Computed values

## Y2Te3 (C2/m)
r²SCAN+D4 results
atomic volume: 34.9 Å^3/atom